Simulation summary

tetragonal AlPt3Mg4 (space group No. 123) by DFT (PBEsol) => formation energy -0.6 eV per atom
tetragonal Sn4AgPt3Ba2 (space group No. 115) by r²SCAN+D3(BJ)+SOC => formation energy -0.7 eV per atom
trigonal ordered Zn0.875Mg0.125Se0.875Te0.125 (space group No. 156) by OFR2 (remark: doubtful: it includes the strain energy of another functional's geometry) => formation energy -0.8 eV per atom
rhombohedral In4HgSb4Se (space group No. 160) by optB88-vdW (remark: doubtful: it includes the strain energy of another functional's geometry) => formation energy -0.1 eV per atom
rhombohedral KSbF6 (space group No. 148) by SevenNet-l3i5 (machine-learned potential) => formation energy -2.6 eV per atom
tetragonal Ta4O5 (space group No. 87) by DFT (r2SCAN) => formation energy -1.9 eV per atom
cubic InAu6Ba2 (space group No. 225) by DFT (r2SCAN) => formation energy -0.6 eV per atom
trigonal ordered PbHgS0.5Se1.5 (space group No. 156) by DFT (r2SCAN) => formation energy -0.3 eV per atom
tetragonal GaNi3Ir4 (space group No. 139) by DFT (LDA) (remark: doubtful: it includes the strain energy of another functional's geometry) => formation energy 0.0 eV per atom
orthorhombic PbGeAs2 (space group No. 43) by DFT (PBEsol) => formation energy 0.1 eV per atom
rhombohedral ordered In0.2Ga0.8As0.6Sb0.4 (space group No. 160) by DFT (PBEsol) => formation energy -0.2 eV per atom
Y3NbO7 (space group Pnma) by DFT (r2SCAN) => formation energy -3.6 eV per atom